polar orthorhombic Hf0.5Zr0.5O2 (space group Pca2₁), (011) film, +3% biaxial strain, Hf16Zr16O64 SQS cell, homogeneous polarization switching with polar and spacer layers interchanged / HSE06 on r²SCAN+rVV10 geometries / theoretical band-gap energy (at the transition state) 6.06 eV
layered hexagonal (held flat) GaN with Li on 2.08% of the cation sites and Ti on 4.17% of the cation sites, stress-free, one quasi-random Ga45Ti2LiN48 cell / r2SCAN (remark: the same calculation in HSE06 missed its lab check) / theoretical band-gap energy (counting any defect levels) 1.91 eV
Lu/Ta co-substituted rutile TiO2 (1 Lu and 1 Ta per 16 f.u., each replacing one Ti), minimum-energy configuration among those examined, no residual stress, sp. gr. Cm / DD-PBE0 on r²SCAN+rVV10 geometries (remark: not checked against measurements; the rutile cell can't hold a distortion that may lower it; 4f levels left out) / theoretical band-gap energy 3.06 eV
parallel bilayer CdCl2 with AbC BcA stacking, atomic planes listed from the bottom, A/B/C for anions and a/b/c for cations / rev-vdW-DF2 (remark: not checked against measurements) / theoretical band-gap energy 3.63 eV
Al-V co-doped Pbcn HfO2 (6.25 cat.% Al, 6.25 cat.% V), fully relaxed, single Hf28Al2V2O64 SQS / PBEsol (remark: not checked against measurements) / theoretical band-gap energy (counting any defect levels) 2.13 eV
rutile-type TiO2 with 1 In and 1 V substituted on the Ti sublattice per 16-formula-unit cell, minimum-energy configuration among those examined, no residual stress, sp. gr. Cm / DD-PBE0 on r²SCAN+rVV10 geometries (remark: not checked against measurements) / theoretical band-gap energy 2.79 eV
a CuInP2S6-type monolayer of CuAlP2S6, relaxed from a polar start, dipole pointing up / LDA (remark: not checked against measurements; another form is lower than the polar one) / theoretical band-gap energy 2.28 eV
polar orthorhombic (Pca21) HfO2 with N on 3.12% of the anion sites and compensating vacancies on 1.56% of the O sites, (111) film at +2% biaxial strain, Hf32O61N2 cell, lowest unconstrained path found for polarization reversal in 32 formula units / HSE06 on r²SCAN+rVV10 geometries / theoretical band-gap energy (at the transition state) 5.18 eV
NaCl-type CaO with 8 Zn substituted for Ca per 16 formula units, one SQS supercell relaxed to zero stress, P1 symmetry / DD-PBE0 on r²SCAN+rVV10 geometries (remark: not checked against measurements) / theoretical band-gap energy 4.28 eV
ZrO2:(Sr,Nb) in the polar Pca2₁ phase, on 3.12% and 6.25% of cation sites respectively, σ = 0, Zr29Nb2SrO64 SQS (one configuration), homogeneous P reversal through Pbcm, O anions traversing the metal planes / HSE06 on r²SCAN+rVV10 geometries / theoretical band-gap energy (at the transition state) 4.75 eV
a CuInP2S6-type monolayer of AgInP2Se6, relaxed from a polar start, dipole pointing down / PBEsol with spin-orbit coupling (remark: not checked against measurements; it has no polar well) / theoretical band-gap energy 0.88 eV
SnS-type Janus monolayer SiGeS2 having Si–S atoms on the top face and Ge–S atoms on the bottom face, polar input structure, geometry optimized / PBEsol with spin-orbit coupling (remark: not checked against measurements; another form is lower than the polar one) / theoretical band-gap energy 1.15 eV
2D SnSiSeTe sheet with the SnS prototype structure, Si and Se on the upper face and Sn and Te on the lower face, polar input structure, geometry optimized / HSE06 on r²SCAN+rVV10 geometries (remark: not checked against measurements; another form is lower than the polar one) / theoretical band-gap energy 1.24 eV
rock salt GaN with Sr on 4.17% of the cation sites and Si on 4.17% of the cation sites, stress-free, one quasi-random Ga44Sr2Si2N48 cell / HSE06 on r²SCAN+rVV10 geometries (remark: this method missed its lab check) / theoretical band-gap energy (counting any defect levels) 1.63 eV
Ba/Mo co-doped tetragonal HfO2 (P42/nmc) with 6.25% Ba and 6.25% Mo on the cation sites, fully relaxed, single Hf28Ba2Mo2O64 SQS / HSE06 on r²SCAN+rVV10 geometries (remark: not checked against measurements; the tetragonal cell is distorted, and is tetragonal only on average) / theoretical band-gap energy (counting any defect levels) 3.43 eV
wurtzite ZnO with 16.7% Na and 16.7% In on the cation sublattice, cell relaxed to zero stress, single Zn32Na8In8O48 SQS, lowest-energy polarization inversion path found with no imposed uniformity, 48 f.u. / HSE06 on r²SCAN+rVV10 geometries / theoretical band-gap energy (at the transition state) 1.78 eV